DFT results

| Compound | Space group | Method | Formation energy [eV/atom] |
|---|---|---|---|
| cesium metavanadate | Pbcm | r2SCAN+rVV10 | -2.59 |
| RuV₈ | I4/mmm | DFT (r2SCAN) | -0.17 |
| LaZrIr | P4/nmm | DFT (PBEsol) | -0.63 |
| ordered Mg₀.₅Hg₀.₅GeP₂ | I4̄ | r2SCAN+rVV10 | -0.20 |